Calculated properties

compound  symmetry  case  functional  electronic heat capacity coefficient calculated with r2SCAN, after any correction for spin-orbit interaction [mJ/(mol K²)]
orthorhombic ScZr2  Cmcm  spin-orbit: if heavy  r²SCAN with the coupling to phonons  16.28
Li2BC11  Pmm2  spin-orbit: if heavy  r²SCAN with the coupling to phonons  4.95
ScB12  I-42m  spin-orbit: if heavy  r²SCAN with the coupling to phonons  4.07